Simulation summary

Task: estimate the r2SCAN+D3(BJ) result for a sheet of MgV2O2F8 (space group C2/m) (1 layer).
Answer: ionisation energy 10.24 eV

Q: What does SCAN+rVV10 give for the (100) surface of SrAu2SiSe4 (space group I222) (16.4 Å film)?
A: The ionisation energy is 5.24 eV.

Q: What does r2SCAN give for a (11-20)-oriented surface of ordered Cd0.5Hg0.5S0.5Se0.5 (space group P3m1) (film 6.3 angstroms in thickness)?
A: The ionisation energy is 6.02 eV.

Task: estimate the r2SCAN result for a two-dimensional (2D) nanosheet of CoI3 (space group R-3) (2-layer slab).
Answer: ionisation energy 5.71 eV

Q: What does mBEEF give for a (10-10)-oriented surface of Al3PAs2 (space group P63mc) (film 10.3 angstroms in thickness)?
A: The ionisation energy is 5.83 eV.

Task: estimate the LDA result for the (100) surface of ZrTiGe2O8 (space group Cmm2) (9.6 Å film).
Answer: ionisation energy 7.59 eV

Task: estimate the PBEsol result for a sheet of In4TeSe2S (remark: doubtful).
Answer: ionisation energy 5.69 eV

Q: What does HSE06 give for the (100) surface of AgCuAl2Te4 (space group I-42m) (9.1 Å film)?
A: The ionisation energy is 5.57 eV.

Task: estimate the PBEsol result for a (110)-oriented surface of SrCaSi (space group F-43m) (film 5.2 angstroms in thickness).
Answer: ionisation energy 2.87 eV

Q: What does LDA give for Se substituting for Te in a sheet of WTe2 (7.14% Se) (remark: doubtful)?
A: The ionisation energy is 5.05 eV.

Task: estimate the PBEsol result for a (010)-oriented surface of CsVCl6 (space group C2/m) (film 6.9 angstroms in thickness).
Answer: ionisation energy 7.02 eV

Task: estimate the LDA result for a sheet of In2TeSe (space group P-3m1) (1 layer) (remark: doubtful).
Answer: ionisation energy 5.57 eV

Task: estimate the r2SCAN+rVV10 result for a (110)-oriented surface of zinc-blende boron phosphide (film 9.6 angstroms in thickness).
Answer: ionisation energy 5.80 eV

Task: estimate the SCAN+rVV10 result for the (110) surface of NaCdAs (space group F-43m) (9.2 Å film).
Answer: ionisation energy 3.72 eV

Task: estimate the SCAN result for a two-dimensional (2D) nanosheet of zirconium trisulfide (ZrS3).
Answer: ionisation energy 6.32 eV

Q: What does LDA give for a (100)-oriented film of KLiS (thickness ≈ 13 Å)?
A: The ionisation energy is 4.06 eV.

Q: What does LDA give for a (101)-oriented surface of rubidium hexachlorotellurate (Rb2TeCl6) (space group I4/m) (film 17.7 angstroms in thickness)?
A: The ionisation energy is 6.40 eV.

Q: What does HSE06 give for a (110)-oriented surface of ordered NaCl0.8Br0.2 (space group C2/m) (film 7.6 angstroms in thickness)?
A: The ionisation energy is 7.31 eV.

Q: What does r2SCAN give for a (010)-oriented surface of strontium tellurate (SrTeO4) (space group P2/c) (film 6.0 angstroms in thickness)?
A: The ionisation energy is 5.81 eV.

Task: estimate the PBEsol result for a (110)-oriented surface of NaLiZnSe2 (space group C2/m) (film 11.4 angstroms in thickness).
Answer: ionisation energy 5.07 eV

Q: What does r2SCAN give for a (010)-oriented surface of Sr2Bi2O2Te3 (space group C2/m) (film 8.5 angstroms in thickness)?
A: The ionisation energy is 4.41 eV.

Task: estimate the HSE06+D3(BJ) result for a two-dimensional (2D) nanosheet of YClBr2 (space group C2/m) (number of layers: 1).
Answer: ionisation energy 8.45 eV

Task: estimate the HSE06 result for a neutral arsenic-on-selenium antisite (As_Se) in a sheet of AsSeCl (36-atom host supercell) (remark: doubtful).
Answer: ionisation energy 5.95 eV

Q: What does WC give for a (010)-oriented surface of ordered CuTe0.5Se1.5 (space group Cc) (film 11.4 angstroms in thickness)?
A: The ionisation energy is 4.76 eV.

Task: estimate the HSE06 result for the (100) surface of AcZnAsO (space group P4/nmm) (8.3 Å film).
Answer: ionisation energy 3.95 eV

Q: What does HSE06 give for a (100)-oriented surface of HfMoO4 (space group Cmmm) (film 13.4 angstroms in thickness)?
A: The ionisation energy is 5.47 eV.

Q: What does HISS give for a (100)-oriented film of CsCdAs (around 9 Å in thickness, indices relative to the ordered structure's axes, outermost As exchanged for Bi)?
A: The ionisation energy is 3.10 eV.

Task: estimate the vdW-DF result for a (001)-oriented surface of BaMgO2 (space group Pnma) (film 18.0 angstroms in thickness).
Answer: ionisation energy 4.44 eV

Task: estimate the WC result for a (001)-oriented surface of K2MgGeSe4 (space group I-42m) (film 10.0 angstroms in thickness).
Answer: ionisation energy 4.93 eV

Task: estimate the HSEsol result for a sheet of HgTeSe2 (space group C2/m) (1 layer).
Answer: ionisation energy 5.95 eV

Task: estimate the PBEsol result for a (010)-oriented film of HgGa2Se2 (approximately 9 Å in thickness, {11-20}-oriented in the parent hexagonal frame, tellurium in place of the outermost selenium).
Answer: ionisation energy 4.76 eV

Task: estimate the PBEsol result for a (110)-oriented film of FrTlCl3 (t ≈ 8 Å, outermost Cl atoms replaced with I).
Answer: ionisation energy 5.42 eV